Calculations on HfNiRhCu (Pmmm) with r2SCAN meta-GGA yield an average volume per atom of 14 Å³/atom.
With r2SCAN meta-GGA, we obtain for In₅NiCo₄ (P4/mmm, #123) an average volume per atom of 15 Å³/atom.
Calculations on Sn₄Au₂Pt (C2/m, #12) with r2SCAN meta-GGA yield an average volume per atom of 23 Å³/atom.
With r2SCAN meta-GGA, we obtain for SnMgY₂ (P4/mmm, #123) an average volume per atom of 26 Å³/atom.